Task: estimate the HSE06 (relaxed in HSE06) result for a single N-for-O substitution in a low-density model of amorphous InGaZnO$_4$ at 4.75 g/cm³ (at an O site originally bonded to Ga at 1.84 Å, Ga at 2.02 Å, In at 2.25 Å, Zn at 2.35 Å) (remark: a learned potential made the glass; not checked against measurements, and a related check on crystals missed; one site in one model).
Answer: defect correlation energy U_eff -0.13 eV